Q: What does r2SCAN give for Co$_3$Cu (1 1 0) (P4/mmm, #123) (5.2 Å slab)?
A: The density of electronic states g(E) within roughly 0.2 eV on either side of the Fermi level is 0.786 states/eV per atom, the spin polarization ratio near the Fermi energy is -60.87 % and the maximum spin magnetic moment on a single atom is 2.022 μ_B.

Task: estimate the HSEsol result for a Sb-on-Cu substitution in cuprite (Cu$_2$O) (1 in every 16 substituted) (remark: doubtful: the moment doesn't fit the electron count, so bands are partly filled on this k-mesh).
Answer: calculated widest DOS gap near the Fermi level E$_F$ 0.224 eV, calculated HOMO-LUMO energy gap ΔE$_{HL}$ 0.000 eV, net magnetic moment of the simulation cell (spin only) 1.5 μ_B and maximum spin magnetic moment on a single atom 0.518 μ_B
Measurements on undoped Cu2O (Pn-3m) find a band gap of 2.17 eV (0 K).

Q: What does PBEsol give for NaAg3ZrSe3S (R3m)?
A: The formation energy per atom is -0.70 eV/atom.

Task: estimate the PBEsol result for Ca$_2$MnGaO$_5$ (Cm, #8).
Answer: density of electronic states g(E) within roughly 0.4 eV on either side of the Fermi level 0.088 states/eV per atom, spin polarization ratio near the Fermi energy 75.54 % and maximum spin magnetic moment on a single atom 3.304 μ_B

Task: estimate the HSE06 result for Ta$_{16}$AgAu (C2/m, #12).
Answer: density of electronic states g(E) within roughly 0.4 eV on either side of the Fermi level 0.654 states/eV per atom

Q: What does r2SCAN give for the neutral Se vacancy (site 3 of 6) in a sheet of ordered InSe$_{0.75}$S$_{0.25}$ (supercell size: 32 atoms)?
A: The vertical distance between the top and bottom atoms is 5.613 Å, the mean radial displacement of the defect's first coordination shell (positive outward) is -0.267 Å and the largest displacement of a host atom is 0.443 Å.

Task: estimate the HSE06 result for Li$_4$OsH$_6$ (R$\bar{3}$c, #167).
Answer: calculated widest DOS gap near the Fermi level E$_F$ 4.025 eV and calculated HOMO-LUMO energy gap ΔE$_{HL}$ 4.025 eV

Q: What does rMGGAC give for an Al-on-Si substitution (site 3 of 3) in Co$_2$Ni$_3$Si$_{10}$ (I4/mmm, #139) (x_Al = 2.5%) (remark: doubtful: the run may have ended in a false, metastable or unconverged electronic or spin state)?
A: The density of electronic states g(E) within roughly 0.4 eV on either side of the Fermi level is 0.160 states/eV per atom.

Q: What does r²SCAN+SOC give for the neutral Ag vacancy (4-fold site) in Sr$_2$Ag$_3$GaAl$_4$ (P$\bar{4}$m2, #115) (supercell size: 30 atoms)?
A: The density of electronic states g(E) within roughly 0.4 eV on either side of the Fermi level is 0.430 states/eV per atom.

Task: estimate the r2SCAN result for Hf$_3$IrAl$_3$Si$_2$ (P31m, #157).
Answer: density of electronic states g(E) within roughly 0.4 eV on either side of the Fermi level 0.537 states/eV per atom

Task: estimate the r2SCAN result for fcc RuH.
Answer: density of electronic states g(E) within roughly 0.4 eV on either side of the Fermi level 0.586 states/eV per atom

Q: What does r2SCAN give for MnIr$_2$Al$_3$ (1 1 0) (P4/mmm, #123) (8.3 Å slab)?
A: The mean distance to the closest neighbouring atom is 2.549 Å, the vertical distance between the film's topmost and bottommost nuclei is 6.723 Å and the minimum interatomic distance is 2.482 Å.

Q: What does r2SCAN give for Cs2KNa3I6 (Cm)?
A: The cell volume per atom is 42.8 Å3/atom.

Task: estimate the PBEsol result for Co$_3$Ag (11$\bar{2}$0) (P$\bar{6}$m2, #187) (5.2 Å slab).
Answer: density of electronic states g(E) within roughly 0.2 eV on either side of the Fermi level 1.040 states/eV per atom and maximum spin magnetic moment on a single atom 1.886 μ_B

Q: What does HSE06 give for ZrTaAlC (10$\bar{1}$0) (P6$_3$mc, #186) (8.2 Å slab)?
A: The calculated band gap is 0.00 eV.

Task: estimate the r²SCAN+rVV10 result for neutral interstitial Pb in K$_2$PbCr$_2$O$_8$ (R$\bar{3}$m, #166) (supercell size: 26 atoms) (remark: doubtful).
Answer: calculated widest DOS gap near the Fermi level E$_F$ 0.581 eV

Task: estimate the HSE06 result for cubic Ca$_2$Sn.
Answer: calculated band gap 1.05 eV
Experimentally, Ca2Sn (Pnma) has a band gap of 0.9 eV (298 K, from conductivity slope or optical absorption edge, not stated which).

Q: What does HSE06 give for Y$_8$InSe$_4$ (1 0 1) (I4/m, #87) (3.8 Å slab) (remark: doubtful: it includes the strain energy of another functional's geometry)?
A: The surface energy γ is 0.97 J/m².

Q: What does PBEsol give for the neutral Si vacancy in Ba$_3$Cu$_3$Si$_2$ (R$\bar{3}$m, #166) (32-atom simulation cell, with respect to the elemental phases)?
A: The defect formation energy is 2.11 eV.

Task: estimate the BEEF-vdW result for Ti$_2$Ga$_3$ (1 1 0) (P4/m, #83) (13.2 Å slab).
Answer: density of electronic states g(E) within roughly 0.2 eV on either side of the Fermi level 0.762 states/eV per atom

Q: What does optB88-vdW give for TaNi$_4$Ga (1 0 0) (C2/m, #12) (6.4 Å slab) (remark: doubtful: it includes the strain energy of another functional's geometry)?
A: The surface energy γ is 2.08 J/m².

Task: estimate the HSE06 result for a Ga-on-Fe substitution (site 1 of 2) in Cs$_7$Fe$_4$F$_{15}$ (P2$_1$/c, #14) (1 in every 8 substituted).
Answer: calculated HOMO-LUMO energy gap ΔE$_{HL}$ 0.304 eV, net magnetic moment of the simulation cell (spin only) 27 μ_B and maximum spin magnetic moment on a single atom 3.623 μ_B

Task: estimate the HSE06 result for ordered Mg$_{0.5}$Zn$_{0.5}$O (P3m1, #156).
Answer: calculated widest DOS gap near the Fermi level E$_F$ 3.313 eV and calculated HOMO-LUMO energy gap ΔE$_{HL}$ 3.313 eV
When Mg0.5Zn0.5O (alloy) is measured, the band gap is 4.5 eV (film).

Task: estimate the r²SCAN+D3(BJ) result for the neutral Sb vacancy (site 3 of 5) in Sb$_{10}$Se$_3$ (R$\bar{3}$m, #166) (supercell size: 52 atoms).
Answer: density of electronic states g(E) within roughly 0.4 eV on either side of the Fermi level 0.214 states/eV per atom